monoclinic FePSe (P21/c, #14), neutral missing Fe atom, cell size N_atoms = 48 | HSE12s (remark: doubtful: the cells may differ in a second way, such as a distortion that only some of them made, so their differences needn't come from the stated change) | calculated electronic gap between occupied and empty levels: 0.623 eV
rhombohedral Y7CoI12 (R-3, #148), neutral missing Y atom (6-fold site), cell size N_atoms = 40 | DFT (r2SCAN) | calculated electronic gap between occupied and empty levels: 0.000 eV
In2Ga3PSb4 (Cm) | hybrid DFT (HSE06) | calculated electronic gap between occupied and empty levels: 0.066 eV
trigonal InGa6AlN8 (P3m1, #156), neutral missing N atom (site 7 of 8), cell size N_atoms = 48 | B1WC | calculated electronic gap between occupied and empty levels: 0.000 eV